Simulation summary

Task: estimate the PET-OMAD-S (machine-learned potential) result for orthorhombic In$_{4}$Al$_{2}$As$_{3}$Sb$_{3}$ (space group Amm2, No. 38) (under 3 GPa).
Answer: volume 22.7 Å³ per atom

Task: estimate the SevenNet-0 (machine-learned potential) result for Mg2Zn3O5 (space group Imm2) (-1.5% biaxial strain in the (010) plane).
Answer: volume 12.2 Å³ per atom

Q: What does PBE+D3(BJ) give for hexagonal CuO (space group P6$_{3}$/mmc, No. 194) (remark: doubtful)?
A: The density of states within about 0.4 eV of the Fermi level is 0.944 states/eV per atom.

Task: estimate the PBE result for tetragonal PbGe (space group I-4m2, No. 119) (with the lattice vectors of PbSn).
Answer: density of states within about 0.2 eV of the Fermi level 0.682 states/eV per atom and mean Fermi velocity 9.900 10⁵ m/s